Computed values

Co2Pt2PdNi in P4mm; LDA; density of states within about 0.2 eV of the Fermi level 1.142 states/eV per atom; spin polarisation near the Fermi level -50.09 %; largest spin moment on one atom 1.796 μB
NbTi3C2N2 in R-3m, P = 12 GPa; SOGGA; density of states within about 0.2 eV of the Fermi level 0.340 states/eV per atom
GaFe6Ta in P4/mmm, -1.5% [001] uniaxial strain; PBEsol; density of states within about 0.2 eV of the Fermi level 0.820 states/eV per atom; spin polarisation near the Fermi level -44.18 %; largest spin moment on one atom 2.081 μB; energy relative to the unstrained cell 1.279 meV/atom; uniaxial stress, positive in tension -1.824 GPa
C2Si3 in Imma, at 4.5 GPa; LAK (remark: doubtful); density of states within about 0.2 eV of the Fermi level 0.154 states/eV per atom
Ni3Zn in I4/mmm, in the NbNi3 lattice; r²SCAN; density of states within about 0.2 eV of the Fermi level 0.888 states/eV per atom; mean Fermi velocity 2.689 10⁵ m/s; spin polarisation near the Fermi level -65.55 %; largest spin moment on one atom 0.783 μB
CoW6Ta in P4/mmm; v2-sregTM; density of states within about 0.2 eV of the Fermi level 0.544 states/eV per atom; spin polarisation near the Fermi level 3.17 %; largest spin moment on one atom 1.565 μB
HfMnIr2Co2Al2 in P-4m2; WC; density of states within about 0.2 eV of the Fermi level 0.198 states/eV per atom; spin polarisation near the Fermi level 92.76 %; largest spin moment on one atom 3.037 μB
SnNiAu2 in R3m, +5.4% [1-100]/[0001] shear strain; PBEsol+SOC; density of states within about 0.2 eV of the Fermi level 0.563 states/eV per atom; mean Fermi velocity 5.952 10⁵ m/s
MoSiC2 in P-4m2, at 2.5 GPa; LDA; density of states within about 0.2 eV of the Fermi level 0.674 states/eV per atom; mean Fermi velocity 3.918 10⁵ m/s
AlPt2Mg in P4/mmm, [001] axis strained by +1%, remaining dimensions unchanged; HSE06; density of states within about 0.2 eV of the Fermi level 0.210 states/eV per atom; mean Fermi velocity 9.769 10⁵ m/s
Sc4La2As2S in Cm, under biaxial strain of -2.4% in the (001) plane; HSE06; density of states within about 0.2 eV of the Fermi level 0.601 states/eV per atom; energy relative to the unstrained cell 10.09 meV/atom; mean in-plane stress, positive in tension -2.738 GPa
Cu3Pt2Ir in Pmmm, in the CoPt2Cu3 lattice; HSE12s; density of states within about 0.2 eV of the Fermi level 0.435 states/eV per atom
NiAg2 in C2/m, at 16 GPa; WC; density of states within about 0.2 eV of the Fermi level 0.684 states/eV per atom; spin polarisation near the Fermi level -12.91 %; largest spin moment on one atom 0.115 μB
cubic Cu5Lu, in the UCu5 lattice; r²SCAN; density of states within about 0.2 eV of the Fermi level 0.551 states/eV per atom
Ga5MgPt4 in Cm, +2% [001] uniaxial strain; LDA; density of states within about 0.2 eV of the Fermi level 0.272 states/eV per atom
CuCo in P3m1, P = 2 GPa; LDA; density of states within about 0.2 eV of the Fermi level 0.709 states/eV per atom; mean Fermi velocity 3.740 10⁵ m/s; spin polarisation near the Fermi level -50.78 %; largest spin moment on one atom 1.518 μB
CoNi3Ge2 in P4mm, +2.4% biaxial strain in the (001) plane, other dimensions held; r²SCAN; density of states within about 0.2 eV of the Fermi level 0.704 states/eV per atom; energy relative to the unstrained cell 15.36 meV/atom; mean in-plane stress, positive in tension 8.247 GPa
Al3Co3NbTa in P4mm, under biaxial strain of +2% in the (001) plane; PBEsol; density of states within about 0.2 eV of the Fermi level 0.835 states/eV per atom; energy relative to the unstrained cell 6.023 meV/atom; mean in-plane stress, positive in tension 3.805 GPa
PbCd3Se4 in Pm-3m, in the Cd3PbS4 lattice; HSE06; density of states within about 0.2 eV of the Fermi level 0.096 states/eV per atom
Ga3BP2Sb2 in Cm, +3% shear strain between [100] and [010]; SG4; density of states within about 0.2 eV of the Fermi level 0.064 states/eV per atom
Co3V2 in Cmcm; HSE03; density of states within about 0.2 eV of the Fermi level 0.576 states/eV per atom
NiWP in P-62m, -1.2% [0001] uniaxial strain; r²SCAN; density of states within about 0.2 eV of the Fermi level 0.668 states/eV per atom; energy relative to the unstrained cell 1.126 meV/atom; uniaxial stress, positive in tension -2.530 GPa
PdTa4 in I4/m, P = 2.5 GPa; BEEF-vdW; density of states within about 0.2 eV of the Fermi level 0.912 states/eV per atom
V7Ge in Pm-3; MS-PBEl; density of states within about 0.2 eV of the Fermi level 0.925 states/eV per atom
CoAl3 in Immm; r²SCAN; density of states within about 0.2 eV of the Fermi level 0.339 states/eV per atom; mean Fermi velocity 6.864 10⁵ m/s
Zr3LiO6 in Cm; SCAN; density of states within about 0.2 eV of the Fermi level 0.359 states/eV per atom
Ag5ZnLa4 in Amm2; r2SCAN+SOC; density of states within about 0.2 eV of the Fermi level 0.759 states/eV per atom
PbGe3 in R3m, in the SnGe3 lattice; PBEsol; density of states within about 0.2 eV of the Fermi level 0.122 states/eV per atom
ZrGe (zirconium monogermanide) in P6_3/mmc, from an initial WZ structure; LAK; density of states within about 0.2 eV of the Fermi level 0.175 states/eV per atom
HfPt2NiGe2 in P-4m2; PBEsol; density of states within about 0.2 eV of the Fermi level 0.557 states/eV per atom
Ni4Hf3 in I4/mmm, in the Ti3Ni4 lattice; r²SCAN; density of states within about 0.2 eV of the Fermi level 0.659 states/eV per atom
Au5Cr3 in Cmmm, P = 6 GPa; PBEsol (remark: not the ground state); density of states within about 0.2 eV of the Fermi level 0.873 states/eV per atom; spin polarisation near the Fermi level 39.92 %; largest spin moment on one atom 3.577 μB